r²SCAN+rVV10 predicts that MgIn2Se4 (space group R-3m) has a highest phonon frequency of 291 cm-1, a highest longitudinal phonon frequency at gamma of 291 cm-1, a mean phonon frequency of 147 cm-1, a Debye temperature of the mean phonon frequency of 282 K, a widest phonon gap of 12 cm-1 and a zero point energy of 27.3 meV/atom. r2SCAN gives Cu5O2(AsO4)2 (space group P-1) a highest phonon frequency of 869 cm-1, a highest longitudinal phonon frequency at gamma of 869 cm-1, a mean phonon frequency of 362 cm-1, a Debye temperature of the mean phonon frequency of 695 K, a widest phonon gap of 69 cm-1 and a zero point energy of 67.4 meV/atom.